DFT results

Si2N2O, recoiling N atom, sinoite structure, axes c < b < a, bonded to 3 Si, 200-atom cell at 0 K, kicked along [-0.36 -1 0.1], 69° from pointing at a bonded neighbour, on a line that passes 0.2 Å from the O atom 4.1 Å ahead by r²SCAN molecular dynamics => maximum excursion d_max of the primary knock-on atom (PKA) following a recoil of 11.9 eV 1.81 angstrom, maximum excursion d_max of the primary knock-on atom (PKA) following a recoil of 14.3 eV 2.25 angstrom, maximum excursion d_max of the primary knock-on atom (PKA) following a recoil of 15.7 eV 2.71 angstrom, maximum excursion d_max of the primary knock-on atom (PKA) following a recoil of 17.2 eV 4.18 angstrom
WSe2, recoiling Se atom, 2H polytype, bonded to 3 W, 150-atom cell at 0 K, at r2SCAN+rVV10's lattice, kicked along [-1 0.04 0.96 0.42], 4° from pointing at a bonded neighbour, on a line that passes 0.2 Å from the W atom 2.5 Å ahead by r²SCAN molecular dynamics => maximum excursion d_max of the primary knock-on atom (PKA) following a recoil of 6.91 eV 0.70 angstrom, maximum excursion d_max of the primary knock-on atom (PKA) following a recoil of 11.9 eV 1.11 angstrom, maximum excursion d_max of the primary knock-on atom (PKA) following a recoil of 17.2 eV 1.44 angstrom, maximum excursion d_max of the primary knock-on atom (PKA) following a recoil of 20.6 eV 1.63 angstrom, maximum excursion d_max of the primary knock-on atom (PKA) following a recoil of 24.8 eV 1.88 angstrom, maximum excursion d_max of the primary knock-on atom (PKA) following a recoil of 29.7 eV 2.17 angstrom